{"compound": "4H-carborundum", "system": "B atom occupying a C lattice site (B_C), 4H polytype, charge -1, on the C site with 4 Si at 1.89 Å, atom: Si with 3 C at 1.90 to 1.91 Å and 1 B at 1.91 Å, 1.9 Å from the defect", "method": "r2SCAN", "QTAIM atomic charge of Si in the ground state [e]": 2.55, "change in Si Bader charge relative to the perfect crystal [e]": -0.18}
{"compound": "α-quartz silicon dioxide", "system": "defect pair of a native O interstitial and a Hf atom occupying a Si lattice site (O_i–Hf_Si), charge -2, atom: Si with 5 O at 1.68 to 1.75 Å, 1.4 Å from the defect", "method": "r2SCAN", "QTAIM atomic charge of Si in the ground state [e]": 3.23, "change in Si Bader charge relative to the perfect crystal [e]": 0.00}
{"compound": "hydrogen-passivated Si(111) surface with one H per outermost Si atom", "system": "surface Si atom (bonded to 3 Si, and to O of the adsorbate; 0.6 Å below the adsorbate-free surface's top heavy atom) beside reacted N2O (split into N2 (with no bond to the surface) and O (on Si)), θ = 0.87 nm⁻²", "method": "r2SCAN on r2SCAN+rVV10 geometries", "remark": "other products may be lower", "Q_Bader of Si (ground state) [e]": 0.76, "QTAIM charge of Si in the presence of the core hole, including the hole's charge [e]": -0.34}
{"compound": "beta-trisilicon tetranitride", "space_group": "P6_3/m", "system": "defect pair of a C atom occupying a Si lattice site and a C atom occupying a N lattice site (C_Si–C_N), charge +1, on the N site with 3 Si at 1.73 Å, atom: Si with 3 N at 1.72 to 1.74 Å and 1 C at 1.93 Å, 1.9 Å from the defect", "method": "r2SCAN", "QTAIM atomic charge of Si in the ground state [e]": 3.00, "change in Si Bader charge relative to the perfect crystal [e]": -0.08}
{"compound": "hydroxylated monoclinic HfO2(-111), with 2.3 terminal OH and 2.3 bridging OH per nm²", "system": "Si atom (bonded to 3 Cl and Si) of intact adsorbed Si2Cl6, coverage 0.76 per nm²", "method": "r2SCAN on r2SCAN+rVV10 geometries", "remark": "partly dissociated, with a bond stretched by over 18%; at best metastable, as a reacted form is lower", "Q_Bader of Si (ground state) [e]": 1.98, "QTAIM charge of Si in the presence of the core hole, including the hole's charge [e]": 1.38, "change in adsorbate Bader electron population from the ground state to the core-hole state (overestimates electron transfer)": 0.17}
{"compound": "bare NiSi(010), in the setting Pnma, whose b is the shortest axis", "system": "surface Si atom (bonded to 4 Ni and Si, and to N of the adsorbate; level with the adsorbate-free surface's top heavy atom) beside intact adsorbed pyridine, coverage 0.89 per nm²", "method": "r2SCAN on r2SCAN+rVV10 geometries", "remark": "the thin slab distorts; the surface is metastable, as it has a lower form", "Q_Bader of Si (ground state) [e]": 0.92, "QTAIM charge of Si in the presence of the core hole, including the hole's charge [e]": 0.20}
{"compound": "Si0.5Ge0.5(100)-(2×1):H with one H per dimer atom", "system": "surface Si atom (bonded to Si and Ge, and to 2 O of the adsorbate; level with the adsorbate-free surface's top heavy atom) beside intact adsorbed O3, θ = 0.82 nm⁻²", "method": "r2SCAN on r2SCAN+rVV10 geometries", "remark": "one random arrangement of the alloy; at best metastable, as a reacted form is lower; a bond of the surface opens", "Q_Bader of Si (ground state) [e]": 1.50, "QTAIM charge of Si in the presence of the core hole, including the hole's charge [e]": 0.95}
{"compound": "bare C54-TiSi2(001)", "system": "Si atom (in C8H21N2Si; bonded to H and 2 N, and to Si of the surface) of reacted SiH2(NHtBu)2 (split into C8H21N2Si (on Si and Ti) and H (on Si)), coverage 0.64 per nm²", "method": "r2SCAN on r2SCAN+rVV10 geometries", "remark": "the thin slab distorts; the surface is metastable, as it has a lower form; other products may be lower", "Q_Bader of Si (ground state) [e]": 1.92, "QTAIM charge of Si in the presence of the core hole, including the hole's charge [e]": 1.20, "change in adsorbate Bader electron population from the ground state to the core-hole state (overestimates electron transfer)": 1.08}
{"compound": "bare CoSi2(111), ending in a Si-Co-Si trilayer", "system": "surface Si atom (bonded to 3 Co and 2 Si, and to C of the adsorbate; level with the adsorbate-free surface's top heavy atom) beside intact adsorbed hexafluoroacetylacetone (enol), coverage 0.91 per nm²", "method": "r2SCAN on r2SCAN+rVV10 geometries", "Q_Bader of Si (ground state) [e]": 1.00, "QTAIM charge of Si in the presence of the core hole, including the hole's charge [e]": -0.03}
{"compound": "bare monoclinic-phase ZrO2 (-111) substrate", "system": "Si atom (in F3Si; bonded to 3 F, and to O of the surface) of reacted SiF4 (split into F3Si (on O and Zr) and F (on Zr)), θ = 0.75 nm⁻²", "method": "r2SCAN on r2SCAN+rVV10 geometries", "remark": "other products may be lower", "Q_Bader of Si (ground state) [e]": 3.25, "QTAIM charge of Si in the presence of the core hole, including the hole's charge [e]": 3.55, "change in adsorbate Bader electron population from the ground state to the core-hole state (overestimates electron transfer)": 0.34}
{"compound": "cubic metallic rhodium", "space_group": "Fm-3m", "system": "(111) cleavage through a layer of substitutional Si on Rh sites, Si coverage 4.0 atoms nm⁻² or 1 per 4 primitive 1×1 cells, no net cell charge, cleavage through a 2.19 Å interlayer gap, Si on the relaxed free surface after separation", "method": "r2SCAN", "q_Bader(Si) [e]": 0.60, "minimum Si-Rh distance [angstrom]": 2.533, "signed perpendicular distance Δz of Si above the outermost atom of the host [angstrom]": -0.11}